Task: estimate the r2SCAN+U+rVV10 result for monoclinic Ni(NO3)2 (10-1) (space group P21/c, No. 14).
Answer: surface energy σ 0.50 J/m2

Q: What does r2SCAN give for tetragonal Na2Si2O5 (space group I4cm, No. 108)?
A: The formation energy is -2.64 eV atom⁻¹.
Experiment gives Na2Si2O5 (phase not stated) a formation enthalpy of -588.55 kcal/mol (single crystal, 298.15 K, HF solution calorimetry).

Task: estimate the r2SCAN+rVV10 result for cubic Ag3NbS4 (space group P-43m, No. 215).
Answer: bulk modulus 27 GPa

Task: estimate the r2SCAN result for rhombohedral NaZnInS3 (space group R3m, No. 160).
Answer: mean atomic volume 20.5 A^3/atom

Q: What does HSE06 give for triclinic Lu3TaO7 (space group P1, No. 1)?
A: The calculated E_g is 5.14 eV.

Task: estimate the r2SCAN+rVV10 result for alpha′-P4Se3 (001) (space group Pnma, No. 62).
Answer: surface energy σ 0.16 J/m2

Q: What does r2SCAN give for CsSc4FeIrTe2 (space group P4/mmm) (no spin)?
A: The calculated E_g is 0.00 eV.

Task: estimate the r2SCAN result for Li2Zr3N4 (space group P3m1).
Answer: G-modulus 124 GPa and modulus of elasticity in tension 293 GPa